According to DFT-PBE, the (001) surface of IrCo4 (C2/m) (16.1 Å film) has a specific surface energy of 2.61 J/m2. According to DFT-r2SCAN, the (11-20) hexagonal titanium diboride surface (7.5 Å thick layer) has a specific surface energy of 4.16 J/m2. According to r2SCAN+rVV10, the (11-20) surface of Pb4SnSe3Te2 (R3m) (8.9 Å film) (remark: doubtful: it includes the strain energy of another functional's geometry) has a specific surface energy of 0.39 J/m2. According to RPBE, the (110) tungsten surface (Im-3m, no. 229) (13.4 Å thick layer) (remark: doubtful: it includes the strain energy of another functional's geometry) has a specific surface energy of 3.04 J/m2. As measured, W (Im-3m) has a mean surface energy of 2.9 J/m².